When V₂WNb₂ (R3̄m) is calculated with HSE06, the wavenumber of the lowest-lying optical phonon at the Brillouin zone centre (negative if imaginary) is 138.9 1/cm.
When Zr₂FeIn₃ (P6₃/mmc) is calculated with MACE-MPA-0 (machine-learned potential) (remark: not the ground state), the wavenumber of the lowest-lying optical phonon at the Brillouin zone centre (negative if imaginary) is -46.47 1/cm.
When TaCo2In (P4/mmm) is calculated with PET-OMat-S (machine-learned potential), the wavenumber of the lowest-lying optical phonon at the Brillouin zone centre (negative if imaginary) is 92.42 1/cm.
When C₄₈H₂₀Cl₄ (P1̄) (at a pressure of 2 GPa) is calculated with r²SCAN+D3(BJ), the wavenumber of the lowest-lying optical phonon at the Brillouin zone centre (negative if imaginary) is 46.82 1/cm.
When Co₄IrAl₅ (P4/mmm) is calculated with MACE-MPA-0 (machine-learned potential), the wavenumber of the lowest-lying optical phonon at the Brillouin zone centre (negative if imaginary) is 80.32 1/cm.
We ran PET-MAD-S 1.6 (machine-learned potential) on CaTl2Po4 (I4/mmm) and found that its wavenumber of the lowest-lying optical phonon at the Brillouin zone centre (negative if imaginary) is -28.92 1/cm.
When UNi₅ (F4̄3m) (+4.5% biaxial strain parallel to (111)) is calculated with PET-OMat-S (machine-learned potential), the wavenumber of the lowest-lying optical phonon at the Brillouin zone centre (negative if imaginary) is 51.95 1/cm.
We ran PET-OMAD-S (machine-learned potential) on PtS (P4₂/mmc) (-1.5% biaxial strain parallel to (001)) and found that its wavenumber of the lowest-lying optical phonon at the Brillouin zone centre (negative if imaginary) is 104.3 1/cm.
We ran PET-OMat-S (machine-learned potential) on NiPd₂Co (I4/mmm) and found that its wavenumber of the lowest-lying optical phonon at the Brillouin zone centre (negative if imaginary) is 129.0 1/cm.
We ran rVV10 on C₄H₄N₆S₂ (C2/c) (at a pressure of 4 GPa) and found that its wavenumber of the lowest-lying optical phonon at the Brillouin zone centre (negative if imaginary) is 62.23 1/cm.
When Zn₃PbTe₄ (P4̄3m) is calculated with PBEsol, the wavenumber of the lowest-lying optical phonon at the Brillouin zone centre (negative if imaginary) is 28.19 1/cm.
We ran PBEsol on SrB6 (Pm-3m) (-0.75% uniaxial strain along [110]) and found that its wavenumber of the lowest-lying optical phonon at the Brillouin zone centre (negative if imaginary) is 155.8 1/cm.